Calculated properties

Calculations on a (10-12) grain boundary in Ru with C in hole 1 and its roomy atom taken out with r²SCAN yield an excess volume of 1.22 Å and an area-specific resistance (ASR) of 0.965 fΩ m². With r²SCAN, we obtain for a Σ5(310) grain boundary in Cu with C in hole 1 and C in hole 3 and O for its tight atom an excess volume of 1.32 Å and an area-specific resistance (ASR) of 1.235 fΩ m². With r²SCAN, we obtain for a Σ9(221) grain boundary in Cu with S in hole 3 an excess volume of 1.01 Å and an area-specific resistance (ASR) of 0.778 fΩ m². Calculations on the Σ3 twist (110) copper grain boundary with an impurity O atom occupying interstice 2 with r²SCAN yield an excess volume of 0.492 Å and an area-specific resistance (ASR) of 0.621 fΩ m². With r²SCAN, we obtain for the Σ17(410) GB of Cu containing a monovacancy at the compact Cu site an excess volume of 0.411 Å and an area-specific resistance (ASR) of 0.146 fΩ m². Calculations on a Σ13(510) grain boundary in Mo with a vacancy at the tight site in a 2-fold supercell with r²SCAN yield an excess volume of 0.337 Å and an area-specific resistance (ASR) of 0.75 fΩ m². With r²SCAN, we obtain for a Σ7(123) grain boundary in Mo with O in hole 1 an excess volume of 0.495 Å and an area-specific resistance (ASR) of 1.109 fΩ m². Calculations on a Σ7(123) grain boundary in Cu with C for its tight atom with r²SCAN yield an excess volume of 0.436 Å and an area-specific resistance (ASR) of 0.521 fΩ m².